First-principles data

[r2SCAN + SOC] Sc5TiAu6 in Immm: magnetocrystalline anisotropy K = 0.13 MJ/m³, magnetocrystalline energy = 0.19 meV per magnetic atom
[r2SCAN + SOC] Ca₂MnPtO₆ in C2/m: magnetocrystalline anisotropy K = 1.07 MJ/m³, magnetocrystalline energy = 0.74 meV per magnetic atom
[r2SCAN + SOC] Ba₂TcO₄ in I4/mmm: magnetocrystalline anisotropy K = 0.043 MJ/m³, magnetocrystalline energy = 0.029 meV per magnetic atom
[r2SCAN + SOC] Zr3Co2Rh in Cmmm: magnetocrystalline anisotropy K = 0.044 MJ/m³, magnetocrystalline energy = 0.014 meV per magnetic atom, anisotropy field = 0.35 T, magnetic hardness parameter √(K/(μ₀M_s²)) = 0.75, theoretical (BH)_max = 20 kJ/m³